Compound	Space group	Theory	Net magnetic moment [μB/atom]
orthorhombic Ca3MoN4	Pmn2_1	r2SCAN	0.00
hexagonal Nb4H3Se2S6	P6_3/mmc	LDA	0.00
orthorhombic HgZn2Te3	Imm2	r2SCAN	0.00
hexagonal LuInO3	P6_3cm	r²SCANh	0.00
hexagonal Pd2SbTe	P-6m2	r2SCAN	0.00
monoclinic Cu3MgFe2O8	C2/m	r²SCAN+U	0.36
ZnTe	-	LAK	0.00
hexagonal Y2O2S	P-3m1	HSE06	0.00
monoclinic Pd6S	P2_1/c	r2SCAN	0.00
Mn2GeO4	Pnma	r²SCAN+U	0.00
ZnBeO2	I-42d	HSEsol	0.00
hexagonal Y5Ge3C	P6_3/mcm	r2SCAN	0.00
hP12-WB2	P63/mmc	r2SCAN	0.00
claudetite II (As2O3)	-	r²SCAN+rVV10	0.00
rhombohedral Bi2P2S3	R-3m	optB86b-vdW	0.00
BaOsB	Pmmn	vdW-DF3-opt2	0.00
tetragonal YAg4Al2	I4/mmm	r2SCAN	0.00
orthorhombic Hf2B3	Cmcm	r2SCAN	0.00
tetragonal AgIn5Te8	P-42m	r²SCAN+rVV10	0.00
stillwellite-type LaSiBO5	P3_1	r2SCAN	0.00
orthorhombic TaMoB2	Amm2	r2SCAN	0.00
orthorhombic Zr2Co2Ga	Immm	r2SCAN	0.31
cubic NaLiMgGe	F-43m	r²SCAN+rVV10	0.00
rhombohedral Li4TaNb3O12	R3	HSE06	0.00
Sr3CuFe2O8	Pmm2	r²SCAN+U	0.00
monoclinic YMn8Fe4	Cm	r2SCAN	0.11
orthorhombic Hf2ZrN	C222_1	r2SCAN	0.00
tetragonal FeCo4Al5	P4/mmm	r2SCAN	0.00
K2LiGaF6	Fm-3m	r2SCAN	0.00
orthorhombic ZnBe2Te3	Imm2	r2SCAN	0.00
tetragonal AgCu2AsTe4	I-42m	r²SCAN+rVV10	0.00
Sr3Al3TaSi2O14	P321	r²SCANh	0.00